{"formula": "MnNiAs", "sg": "Pnma", "case": "(210) surface", "xc": "DFT-r2SCAN", "electron work function [eV]": 4.4}
{"formula": "D019 InTi3 (10-10)", "sg": "P63/mmc", "xc": "DFT-r2SCAN", "electron work function [eV]": 4.2}
{"formula": "Rh7Pt2 intermetallic", "sg": "P-31m", "case": "(2-1-11)-oriented surface", "xc": "DFT-r2SCAN", "electron work function [eV]": 5.3}
{"formula": "Cr3Si-type Mo3Sn (100)", "xc": "DFT-r2SCAN", "electron work function [eV]": 4.3}